{"formula": "4H-silicon carbide", "case": "silicon vacancy paired with vanadium at the silicon position, 4H polytype, charge -1, spin 1, on the hexagonal site of Si and the quasi-cubic site of Si, about Cs symmetry, nucleus: Si with 4 C at 1.83 to 1.91 Å, 3.68 Å from the atom with the most spin, mean of 2 alike", "xc": "HSE", "remark": "the isotropic part lacks core polarization", "isotropic ²⁹Si hyperfine coupling a [MHz]": 13.0, "axial ²⁹Si hyperfine coupling b (A∥ = a + 2b) [MHz]": -0.57}
{"formula": "silicon", "case": "chromium-gallium pair (Crᵢ–Ga(Si)), charge 0, spin 5/2, about C3v symmetry, nucleus: Si with 4 Si at 2.35 to 2.42 Å and 1 Cr at 2.76 Å, 2.76 Å from the atom with the most spin, mean of 3 alike", "xc": "PBEsol on HSE06 geometries", "remark": "the isotropic part lacks core polarization", "isotropic ²⁹Si hyperfine coupling a [MHz]": 2.17, "axial ²⁹Si hyperfine coupling b (A∥ = a + 2b) [MHz]": -1.52}
{"formula": "β-silicon nitride", "case": "germanium-germanium pair (Ge(Si)–Ge(Si)), charge -1, spin 1/2, about C1 symmetry, nucleus: Si with 4 N at 1.73 to 1.74 Å, 4.51 Å from the atom with the most spin", "xc": "r2SCAN on HSE06 geometries", "remark": "this charge is never the stable one; the isotropic part lacks core polarization", "isotropic ²⁹Si hyperfine coupling a [MHz]": -20.8, "axial ²⁹Si hyperfine coupling b (A∥ = a + 2b) [MHz]": -0.96}
{"formula": "zinc-blende Si₀.₅Ge₀.₅", "case": "palladium at the silicon position (Pd(Si)), an ordered alloy, charge +1, spin 1/2, about C3v symmetry, nucleus: Si with 4 Ge at 2.39 to 2.41 Å, 6.19 Å from the atom with the most spin, mean of 3 alike", "xc": "HSE", "remark": "sensitive to the k-mesh; the isotropic part lacks core polarization", "isotropic ²⁹Si hyperfine coupling a [MHz]": -18.2, "axial ²⁹Si hyperfine coupling b (A∥ = a + 2b) [MHz]": -4.38}